DFT results

LAK on r²SCAN geometries run on Ge (Fd-3m) substitutionally doped with 1.4×10²¹ cm⁻³ Se (3.12 at.%), periodic array of neutral dopants, at the undoped r2SCAN lattice, no spin-orbit coupling, conduction band edge taken at L (remark: not checked against measurements; its carriers are neither clearly free nor bound) finished: Ec(Γ) − E_CBM in the undoped host = 0.032 eV, energy above the CBM of the electron valley 0.81 of the way from the zone center to X, without doping = 0.301 eV
LAK on r²SCAN geometries run on GaAlAs2 (P-4m2) with Zn on 3.12% of the Al sites (3.4×10²⁰ cm⁻³), ordered alloy, periodic array of neutral dopants, at the undoped r2SCAN lattice, no spin-orbit coupling (remark: not checked against measurements) finished: Ec(Γ) − E_CBM in the undoped host = 0.144 eV, Γ-valley energy relative to the conduction band edge (doped minus undoped) = -0.003 eV, energy of the conduction-band valley on the Γ→M line at 0.94 of its length relative to the CB minimum, undoped host = 0.248 eV, doping-induced change in the energy of the conduction valley at 0.94 of the way along Γ→M relative to the CBM = 0.009 eV
TASK on r²SCAN geometries run on Ge (Fd-3m) with S on 3.12% of the Ge sites (1.4×10²¹ cm⁻³), periodic array of neutral dopants, at the undoped r2SCAN lattice, no spin-orbit coupling, conduction band edge taken at L (remark: not checked against measurements; its carriers are neither clearly free nor bound) finished: Ec(Γ) − E_CBM in the undoped host = -0.077 eV, energy above the CBM of the electron valley 0.81 of the way from the zone center to X, without doping = 0.439 eV